{"formula": "Ruddlesden-Popper Sr5Ti4O13 with 1 Zr for Ti in 2 formula units", "case": "stress-free, space group P1, the ideal Ruddlesden-Popper cell's axes a ≤ b, single domain at 0 K and fixed strain", "xc": "DFT-PBEsol", "remark": "the same calculation in r2SCAN+rVV10 missed its lab check; functionals disagree on whether it's polar; seems to include a switch that may be irreversible; the cell is polar, so this may be a frozen ferroelectric's response", "large-signal εr (E ∥ b, ±1 MV/cm)": 166, "field-induced polarization at 1 MV/cm along the b axis, for the stiffer field polarity [μC/cm2]": 11.69, "energy stored per unit volume in a 1 MV/cm field along the stiffer of the ±b directions [J/cm³]": 4.61, "change in polarization on applying 1 MV/cm along the softer of the ±b directions [μC/cm2]": 17.62, "volumetric capacitive energy density at 1 MV cm⁻¹ along b, for the field sign giving the larger induced polarization [J/cm³]": 4.60}
{"formula": "perovskite KTaO3 with 2 K replaced by Na in a supercell of 8 formula units", "case": "single stress-free SQS, space group P4/mmm, pseudocubic axes a ≤ b ≤ c, single-domain response at 0 K and constant strain", "xc": "r2SCAN+rVV10 with PBEsol's Born charges and ε∞", "remark": "this method missed its lab check; its symmetry isn't settled; the soft mode is very sensitive to the pseudopotentials", "dielectric constant along c between fields of ±1 MV/cm": 154, "induced polarization ΔPc (E ∥ c, 1 MV/cm) [μC/cm2]": 13.52, "energy-storage density W at E = 1 MV/cm (E ∥ c) [J/cm³]": 5.14}